{"compound": "C dangling bond (backed by three C, a C on a Si site of the top layer) with added NH2 near the interface of SiO2 on the polar faces of 4H-SiC (model 4)", "system": "1.1 Å inside 4H-SiC from interface 1, SiO₂/4H-SiC on the (0001) Si face", "method": "TASK", "remark": "one site in one model; shallow levels aren't counted; a lower structure may be missing; the defect moves or rebonds away from this site; its depth differs with its charge", "equilibrium defect charge at EF − EV = 0, referenced to the 4H-SiC valence band [e]": 1, "equilibrium defect charge with EF aligned to the bottom of the conduction band of 4H-SiC [e]": 0.00}